Computed values

Calculations on Sr3Zn3Ga in C2/m with DFT-r2SCAN (remark: the magnetic order is undecided) yield a magnetic moment of 0.04 μB/atom. Calculations on ZrPdIn2 in Cmcm with DFT-r2SCAN yield a magnetic moment of 0.00 μB/atom. With DFT-r2SCAN, we obtain for Sr4Zn3Ge in Pmm2 a magnetic moment of 0.00 μB/atom. Calculations on Mg2VO3 in P-3m1 with DFT-HSE06 yield a magnetic moment of 0.00 μB/atom. Calculations on Fe6SnGe in P4/mmm with DFT-r2SCAN yield a magnetic moment of 1.95 μB/atom. With DFT-r2SCAN, we obtain for Ag2HgGeSe4 in I-42m a magnetic moment of 0.00 μB/atom. Calculations on HfTeSe4 in P2/m with r2SCAN+D4 yield a magnetic moment of 0.00 μB/atom. Calculations on Cu2CdSnTe4 in I-4 with DFT-r2SCAN yield a magnetic moment of 0.00 μB/atom. With DFT-r2SCAN, we obtain for Mg2ZrRh3 in P-3m1 a magnetic moment of 0.00 μB/atom. Calculations on InGa11Al4P16 in I-42m with r2SCANh yield a magnetic moment of 0.00 μB/atom. With DFT-r2SCAN, we obtain for ScNi4P2 in P42/mnm a magnetic moment of 0.00 μB/atom. Calculations on PbHf24Si7O64 in P-42m with DFT-r2SCAN yield a magnetic moment of 0.00 μB/atom. With r2SCAN+rVV10, we obtain for LaSb3Se6 in P2_1/m a magnetic moment of 0.00 μB/atom. With DFT-r2SCAN, we obtain for orthorhombic LaInO3 a magnetic moment of 0.00 μB/atom. Calculations on Ag5SiO4 in Pnnm with HSEsol yield a magnetic moment of 0.00 μB/atom. With r2SCAN+rVV10, we obtain for CaHgPb in P6_3mc a magnetic moment of 0.00 μB/atom.